Simulation summary

an isolated pair of neutral Sc and Mo atoms, lowest electronic state found, head-on collision, by centre-of-mass energy
functional: scalar-relativistic PBE0
remark: not checked against measurements
minimum internuclear distance at a collision energy of 1000 eV: 0.575 Å
minimum internuclear distance at a collision energy of 3000 eV: 0.3948 Å

the reaction SiI2N(C(CH3)(NCH3))(CH3)* → SiIN(C(CH3)(NCH3))(CH3)* + I* on Ni-terminated δ-Ni2Si(100) (axes b < a < c)
functional: harmonic transition-state theory on rev-vdW-DF2
remark: this method missed its lab check on barriers; an adsorbate has partly split
log10 of the backward rate constant in site⁻¹ s⁻¹ at 300 °C and unit coverages: 2.2